First-principles data

compound	system	method	remark	result
indium gallium oxide (amorphous, 1 In per 1 Ga)	O atom (bonded to 2 In and 2 Ga; 3.43 Å from the defect) at an O vacancy holding one H (charge -1; as H on metal; the missing O was bonded to 3 In and 1 Ga; nearest metals In at 2.0 Å, Ga at 2.1 Å, In at 2.2 Å, In at 2.4 Å and Ga at 3.2 Å)	r2SCAN	not checked against measurements; a learned potential made the glass; it may ionize in a larger cell; metals trap two of the electrons, and in HSE06 such forms are almost never as stable as charge +1; without the cell's charged background, about 0.2 eV higher per unit of positive charge; with the core hole its sign may differ	initial-state O 1s core-level shift (CLS) from the mean O binding energy in the defect-free film -0.42 eV; initial-state O 1s core-level binding energy shift relative to the same atom in the defect-free structure -0.21 eV
β-Si3N4	Sb-on-Si substitution, spin state with total moment 1 μB for defect charge 0 and 0 μB for defect charge -1, metastable form of the defect at charge -1	HSE06	one charge is never the lowest (negative U); such barriers missed their lab check, and real ones can be far lower	E_b,n (classical, CC diagram, q = 0 before capture) 0.35 eV; ΔE_b for e⁻ capture (Marcus), initial charge state 0 0.23 eV; classical hole capture barrier at charge -1 from the configuration coordinate diagram 2.16 eV; Marcus barrier height for hole trapping at the defect with charge -1 1.32 eV
HfO2/SiO2 on Si(001)	Si atom (bonded to 4 O at 1.62 to 1.64 Å; 2.4 Å into the amorphous SiO2 from the Si/SiO2 interface at the channel's lower face) in a stack	PBEsol ΔSCF on HSE06 geometries	atoms' shifts narrowly missed their lab check; one small model of the interface; the frozen core made Si's shifts 12% too large in test molecules; includes this model's interface dipole	Si 2p core-electron binding energy shift (ΔCEBE), with the average inside the silicon set to zero 3.57 eV; initial-state component of the Si 2p chemical shift from the mean peak position inside the silicon 1.61 eV; screening contribution to the Si 2p binding energy shift relative to the average in the interior of the Si layer 1.96 eV
reaction BF* + H* → HF* + B* on Rh(211)	-	optB88-vdW//rev-vdW-DF2	not checked against measurements	reaction energy for separately adsorbed reactants and products 1.51 eV
SiH2(SiH3)-H + CH3COOOH reaction (Si-H oxidation in water, cluster model of Si)	microsolvated by 3 additional H2O, c(etchant) = 1 mol/L, oxidation in multiple steps	LC-ωPBE-D3(BJ)/SMD//B3LYP-D4	this method missed its lab check; the change with temperature is unreliable	log10 of the Eyring rate constant per bond (s⁻¹) at 80 °C and 1 M etchant -12.2
bare W(110)	reaction Mo(CO)6 → Mo(CO)6* (between the inhibitors) at a full inhibitor layer of (dimethylamino)trimethylsilane (bound by SiMe3(NMe2) → SiC5H14N* + ½ H2; 2.0 per nm²), 1.48 nm² cell	r²SCAN+rVV10	not checked against measurements; the inhibitors move aside, over an unknown barrier; the top may be a constrained point on the way into the layer	apparent activation energy relative to the separated reactants -0.55 eV
indium gallium oxide (amorphous, 1 In per 2 Ga)	O atom (bonded to 1 In and 3 Ga; to 3 Ga without the defect; 3.74 Å from the defect) at an O vacancy (charge 0; the missing O was bonded to 1 In and 2 Ga; nearest metals Ga at 1.4 Å, Ga at 2.0 Å, In at 2.1 Å, Ga at 3.4 Å and Ga at 3.4 Å)	r2SCAN	such values missed their lab check; a learned potential made the glass	nuclear quadrupole coupling constant C_Q of ¹⁷O 2.43 MHz; η (EFG) 0.83
rutile-type TiO2–SnO2 superlattice with (100) interfaces	repeated bilayer of 2 and 2 cation planes, free of stress, Pc, expressed in the ideal rutile basis	r²SCAN+rVV10	not checked against measurements; the cell is polar, so this may be a frozen ferroelectric's response; undoped rutile TiO2 comes out much too soft	ionic polarization P_ion (nominal charges) 13.6 μC/cm²